With DFT (r2SCAN), we obtain for the (11-20) CuMgNaF₆ surface [P312, No. 149] (10.3 Å thick) (remark: doubtful: the run may have ended in a false, metastable or unconverged electronic or spin state) an E_surf of 0.83 J m-2.
Calculations on the (110) beta-TaNO surface [P2₁/c, No. 14] (10.5 Å thick) with DFT-PBEsol yield an E_surf of 1.85 J m-2.